DFT results

r²SCAN on HSE06 geometries gives lithium on the aluminum site in corundum (aluminum oxide) (charge -1, spin 1/2, about C1 symmetry, nucleus: Al with 6 O at 1.83 to 1.97 Å, 1.87 Å from the atom with the most spin) a quadrupole coupling constant CQ(²⁷Al) of -2.09 MHz and an atomic spin population (Voronoi partitioning) of -0.007 electrons. r²SCAN on HSE06 geometries predicts that boron on the aluminum site complexed with yttrium on the aluminum site in w-aluminum nitride (charge -1, spin 1/2, about Cs symmetry, nucleus: Al with 4 N at 1.85 to 1.90 Å, 4.6 Å from the atom with the most spin) has a quadrupole coupling constant CQ(²⁷Al) of 2.40 MHz and an atomic spin population (Voronoi partitioning) of 0.007 electrons.